Simulation summary

| crystal | symmetry | system | functional | remark | result | lab value |
|---|---|---|---|---|---|---|
| Cs2KAu3Bi2 | P21/m | - | r2SCAN | - | ρ 7.11 g/cm^3; cohesive energy 2.56 eV per atom | - |
| Ba3Re2O9 | C2 | - | HSE06 | - | heat of formation -2.3 eV per atom | - |
| BaNi2HfO6 | Pmma | - | r2SCAN+U | the magnetic order is undecided | magnetization M 0.2 μ_B/atom | - |
| Li2Nb3O3 | Cm | - | PET-MAD, harmonic, on a structure that the potential relaxed and DFT didn't | - | lowest zone-center optical phonon frequency (MLIP, imaginary shown as negative) 5 cm-1; highest zone-centre mode wavenumber from an ML force field neglecting LO/TO splitting 728 cm-1; minimum phonon frequency over cell-doubling q-points with a machine-learned interatomic potential (negative values denote imaginary frequencies) 2 cm-1; most negative phonon frequency (MLIP, 0 if no imaginary modes) 0 cm-1; maximum phonon frequency (machine-learning potential) 847 cm-1; mean phonon frequency ⟨ω⟩ (MLIP) 329 cm-1 | - |
| Ba3Ca2O5 | P3 | - | r2SCAN | - | heat of formation -2.9 eV per atom | - |
| CsInCl3(111) | Fm-3m | - | r2SCAN | - | γ_surf 0.1 J m-2 | - |
| IrZn2Sb | Cmcm | - | r2SCAN+rVV10 | - | magnetization M 0.0 μ_B/atom | - |
| FeGeS2 | Pbcm | - | r2SCAN+rVV10 | - | heat of formation -0.1 eV per atom | - |
| ZrBi2 | Pnnm | non-spin-polarized | r2SCAN+rVV10 | - | ρ 10.49 g/cm^3; cohesive energy 4.08 eV per atom; total DOS at the Fermi energy 0.21 per eV per atom | - |
| Ni4AlPSe4 | P-3m1 | no spin | r2SCAN+rVV10 | - | heat of formation -0.5 eV per atom | - |
| Zr2BiS | R-3m | - | r2SCAN | - | magnetization M 0.0 μ_B/atom | - |
| MnScN2 | P2_1/c | - | HSE06 | - | volume per atom 10 A^3/atom | - |
| CsClO4 | I-4 | - | HSE06 | - | calculated energy gap 7.6 eV | - |
| Y2AgIn2 | Pmc2_1 | - | r2SCAN | - | ρ 6.91 g/cm^3; energy above the convex hull of competing phases 37 meV atom⁻¹; cohesive energy 3.70 eV per atom; total DOS at the Fermi energy 0.47 per eV per atom | - |
| Ca3As2 | R-3c | - | r2SCAN | - | ρ 2.89 g/cm^3; cohesive energy 3.73 eV per atom | Ca3As2 (phase not stated): density 3.03 g/cm³ |
| Mg2HfAs | Pm | - | r2SCAN+rVV10 | - | ρ 5.95 g/cm^3; energy above the convex hull of competing phases 69 meV atom⁻¹; cohesive energy 3.87 eV per atom; total DOS at the Fermi energy 0.36 per eV per atom | - |
| Ca3Fe2(SeO3)6 | R-3c | - | r2SCAN+U | - | net moment per magnetic atom from an unconstrained noncollinear calculation 0.00 μB | - |
| Mn4Fe5 | P4/nmm | - | r2SCAN | - | heat of formation 0.0 eV per atom | - |
| Co2MnWO6 | R3 | - | r2SCAN+U | - | volume per atom 11 A^3/atom | - |
| MnGaAlTe3Se | P2 | - | r2SCAN+rVV10 | - | bulk modulus B0 35 GPa | - |
| CuMg2AlTe4(110) | I-4 | - | r2SCAN | - | γ_surf 0.6 J m-2 | - |
| CrPoAt | P2_1/m | - | r2SCAN+rVV10 | - | magnetization M 0.0 μ_B/atom | - |
| CuInZrTe4 | Pm | - | r2SCAN+rVV10 | - | volume per atom 31 A^3/atom | - |
| Ag2GaAlO4 | P-3m1 | - | r2SCAN | - | magnetization M 0.0 μ_B/atom | - |